Calculated properties

ordered AuBr0.5I0.5, point defect S_I in a sheet, 1 in 9
functional: vdW-DF-cx
remark: doubtful
WF: 4.72 eV

InZn2AuLa (space group I-4m2), (100) surface, 8.7 Å film
functional: DFT (r2SCAN)
WF: 3.78 eV